NbAs2 [C2/m, no. 12], -3% isotropic strain within the (100) plane
functional: DFT-PBEsol
elastic strain energy: 28.07 meV per atom
mean biaxial stress (tension positive): -8.672 GPa

Ca4H6BrCl [C2/m, no. 12], ε_[010] = +1.5%, uniaxial
functional: SevenNet-0 (machine-learned potential)
elastic strain energy: 0.462 meV per atom
uniaxial normal stress (compression negative): 0.634 GPa

Co5Ni3Pt2 [Amm2], +6.75% shear strain between [010] and [001]
functional: PET-OMat-S (machine-learned potential)
elastic strain energy: 15.65 meV per atom
tangential stress: 6.154 GPa

Hf3PtSe8 [P-3m1, no. 164], -4.5% isotropic strain within the (0001) plane
functional: r²SCAN+D3(BJ)
elastic strain energy: 53.60 meV per atom
mean biaxial stress (tension positive): -8.204 GPa

C5H4N2O2 [P2_1/m, no. 11], -3% strain along the [010] axis, no transverse cell relaxation
functional: rVV10
elastic strain energy: 0.743 meV per atom
uniaxial normal stress (compression negative): -0.873 GPa

YScInN3 [Imm2, no. 44], ε_[001] = -1.5%, uniaxial
functional: MS2
elastic strain energy: 2.879 meV per atom
uniaxial normal stress (compression negative): -4.463 GPa

Ru6CuRhAl16 [C2/m, no. 12], +2% isotropic strain within the (001) plane
functional: PET-OMAD-S (machine-learned potential)
elastic strain energy: 5.694 meV per atom
mean biaxial stress (tension positive): 3.320 GPa

PbS [Amm2], +1% biaxial strain in the (001) plane
functional: PET-OMAD-S (machine-learned potential)
remark: doubtful: it relaxed to a cell whose proportions differ from the given one's by over 8%
elastic strain energy: 0.483 meV per atom
mean biaxial stress (tension positive): 0.264 GPa

ScNb4Fe5 [P4/mmm, no. 123], +2.4% strain along the [100] axis, no transverse cell relaxation
functional: SevenNet-l3i5 (machine-learned potential)
elastic strain energy: 5.370 meV per atom
uniaxial normal stress (compression negative): 4.818 GPa

Ca3Au2Zn2Sb4 [P-3m1], +1.2% biaxial strain in the (0001) plane
functional: PET-MAD-S 1.6 (machine-learned potential)
elastic strain energy: 2.999 meV per atom
mean biaxial stress (tension positive): 1.572 GPa

IrF4 [Fdd2, no. 43], -1% isotropic strain within the (100) plane
functional: MACE-MPA-0 (machine-learned potential)
remark: doubtful: it relaxed to a cell whose proportions differ from the given one's by over 8%
elastic strain energy: 0.294 meV per atom
mean biaxial stress (tension positive): -0.340 GPa

PtCo3 [Pm-3m], -2.4% biaxial strain in the (110) plane, other dimensions held
functional: MEAM (force field)
elastic strain energy: 24.64 meV per atom
mean biaxial stress (tension positive): -13.90 GPa